First-principles data

DFT-r2SCAN run on O-Sr-Ti glass (20 at.% Sr and 20 at.% Ti, balance O), interstitial lithium atom, ⟨…⟩ over sites (remark: the same calculation in HSE06 failed its lab check; a learned potential made the glass) finished: (0/+) defect level above the top of the valence band = 3.26 eV
DFT-r2SCAN run on O-Si glass (33.3 at.% Si, balance O), substitutional sulfur on the oxygen site, ⟨…⟩ over sites (remark: the same calculation in HSE06 failed its lab check; a learned potential made the glass) finished: (+/2+) defect level above the top of the valence band = -0.19 eV, (0/+) defect level above the top of the valence band = 0.58 eV, (-/0) defect level above the top of the valence band = 6.47 eV, (0/2+) defect level above the top of the valence band = 0.20 eV
DFT-r2SCAN run on O-Al glass (40 at.% Al, balance O), substitutional molybdenum on the aluminum site, ⟨…⟩ over sites (remark: the same calculation in HSE06 failed its lab check; a learned potential made the glass) finished: (2+/3+) defect level above the top of the valence band = 0.30 eV, (+/2+) defect level above the top of the valence band = 1.66 eV, (0/+) defect level above the top of the valence band = 2.53 eV, (-/0) defect level above the top of the valence band = 4.09 eV
DFT-HSE06 run on Al-N glass (50 at.% N, balance Al), interstitial carbon atom, ⟨…⟩ over sites (remark: this method failed its lab check in oxides; a learned potential made the glass) finished: (+/2+) defect level above the top of the valence band = 1.92 eV, (+/2+) defect level below the bottom of the conduction band = 1.60 eV, (0/+) defect level above the top of the valence band = 1.83 eV, (0/+) defect level below the bottom of the conduction band = 1.69 eV, (-/0) defect level above the top of the valence band = 2.40 eV, (-/0) defect level below the bottom of the conduction band = 1.12 eV